First-principles data

Calculations on a Si atom (in C2H7OSi; bonded to O and 2 C, and to O of the surface) of the adsorbed product of the step O-SiMe2(NMe2)* + H2O → O-SiMe2(OH)* + HNMe2 (earlier: SiMe2(NMe2)2 binds at O-H and loses NMe2 as HNMe2) on hydroxyl-covered monoclinic HfO2(-111) with OH densities of 2.3 nm⁻² (terminal) and 2.3 nm⁻² (bridging) (adsorbed at an areal density of 0.76/nm²) with r²SCAN+rVV10 (remark: the product may have lower forms) yield an interatomic distance between bonded Si and O atoms of 1.73 angstrom, an interatomic distance between bonded Si and C atoms of 1.86 angstrom, a bond length between adsorbate Si and surface O of 1.62 angstrom and a height relative to the topmost heavy atom of the surface before adsorption of 1.1 angstrom.

Calculations on the recoil ejection of CuBr from the surface of clean Cu(111) + 1.5 Br/nm² (kick along the outward normal to the group CuBr as a whole with ligands that it shared with its neighbours, which has 9 Cu-Cu and 2 Br-Cu bonds to the surface and whose Cu lies 2.02 Å below the highest atom, 0.66 nm² cell at 0 K) with r2SCAN (remark: this method missed its lab check on differences between elements' cohesive energies) yield an energy required to fully detach neutral CuBr without re-optimisation of either fragment of 4.89 eV.

With harmonic transition-state theory on r²SCAN+rVV10//rev-vdW-DF2, we obtain for the dissociation step *CHCHC(O)CHCHCCH → *CHCHC(O)CHCHC + *CH on the (110) facet of Mo (remark: the same calculation in rev-vdW-DF2 missed its lab check on barriers) a log10 of the forward rate coefficient in s⁻¹ at 200 °C of 6.1, a log10 of the forward rate coefficient in s⁻¹ at 300 °C of 7.3, a log10 of the forward rate coefficient in s⁻¹ at 400 °C of 8.2 and a log10 of the reverse rate coefficient in s⁻¹ per surface site at 300 °C, for unit coverages of the reacting species of 1.3.

Calculations on a free-standing 1.78 nm thick (0001) film of Co (space group P63/mmc) (9 atomic layers, 300 K, current along [11-20]) with RPBE on rescaled PBEsol geometries (remark: not checked against measurements) yield a Sharvin conductance per unit width of 25.7 G₀/nm, a ballistic conductance per unit area of 1.09 ×10¹⁵ S/m², a ballistic conductance per unit area normalised by its bulk value of 1.02, a ratio of electrical conductivity to that of the bulk for a common constant relaxation time of 1.07 and a G↑/(G↑ + G↓) in the ballistic limit (↑ = majority spin) of 46 %.